formula  symmetry  system  method  remark  change in total cell magnetization due to one vacancy [Bohr magnetons]
Al3BN4  Pmn21  neutral B vacancy  DFT (r2SCAN)  -  3
Hf2LiN3  #71  neutral N-site vacancy (V_N)  DFT (r2SCAN)  -  0.00
HfPt5Sn  #123  neutral Pt-site vacancy (V_Pt)  DFT (r2SCAN)  -  0.00
Ga6MoTi  #123  neutral Ga-site vacancy (V_Ga)  DFT (r2SCAN)  -  0.00
Mn2Sc3In2Ti4N8  P-3m1  neutral In vacancy  DFT (r2SCAN)  -  0.38
Li2Al2VO5  P-1  neutral V vacancy  r2SCAN+U  -  1
Ba2HfO6Pd  #225  neutral O-site vacancy (V_O)  r2SCAN+rVV10  -  0.00
CoHfMgO4  #91  neutral O-site vacancy (V_O)  r2SCAN+U  -  0.00
CuGaHg2S4  #121  neutral Cu-site vacancy (V_Cu)  DFT (r2SCAN)  -  0.00
O4PbZr  #13  neutral O-site vacancy (V_O)  r2SCANh  -  0.00
Pt5Sc  #65  neutral Sc-site vacancy (V_Sc)  DFT (r2SCAN)  -  0.00
Al13Li12O26  #148  neutral O-site vacancy (V_O)  DFT (r2SCAN)  -  0.00
AsHgInSe  #160  neutral Se-site vacancy (V_Se)  r2SCAN+rVV10  -  0.00
W3MoS8  P-6m2  neutral S vacancy  r2SCAN+D4  -  0.00
CoO4Sc2  #227  neutral O-site vacancy (V_O)  r2SCAN+U+rVV10  -  0.00
Cs6Cu3FeS8Se4Ta2  #70  neutral Cu-site vacancy (V_Cu)  DFT (r2SCAN)  -  -0.95
beryllium aluminium oxide (BeAl2O4)  #62  neutral O-site vacancy (V_O)  hybrid DFT (HSE06)  -  0.00
BiHfO6Ta  #149  neutral O-site vacancy (V_O)  DFT (r2SCAN)  -  0.00
Fe4Ni5Al10  I4/m  neutral Fe vacancy  DFT (PBEsol)  -  0.00
Mg3S4V  #166  neutral vanadium-site vacancy (v_V)  r2SCAN+rVV10  -  1.89
BiIr3O14Pb3Rh  #166  neutral O-site vacancy (V_O)  DFT (r2SCAN)  -  0.00
double perovskite DyO6SbSr2  -  neutral O-site vacancy (V_O)  DFT (r2SCAN)  4f moments left out  0.00
PZT 20/80 (Pb5ZrTi4O15)  #35  neutral O-site vacancy (V_O)  DFT (r2SCAN)  unsure  0.00
TiPd3  P63/mmc  neutral Pd vacancy  DFT (LDA)  -  0.00
Cs8GeHf2O35TeTi11Zr2  #1  neutral Ti-site vacancy (V_Ti)  DFT (r2SCAN)  -  0.00
Au4Sn4Ti3  #121  neutral Sn-site vacancy (V_Sn)  DFT (r2SCAN)  -  0.00
Hg5K16Te8  #123  neutral Te-site vacancy (V_Te)  r2SCAN+rVV10  -  1.99
Cu3O6W  #205  neutral O-site vacancy (V_O)  DFT (r2SCAN)  -  2
B5I49Nd6Y6  #5  neutral B-site vacancy (V_B)  DFT (r2SCAN)  4f moments left out  1
AgHg2Zr5  #139  neutral Hg-site vacancy (V_Hg)  DFT (r2SCAN)  -  1.68
Ba3BiI3  #214  neutral I-site vacancy (V_I)  r2SCAN+rVV10  -  1
Ca3Sn2Te4  #166  neutral Ca-site vacancy (V_Ca)  DFT (r2SCAN)  -  0.00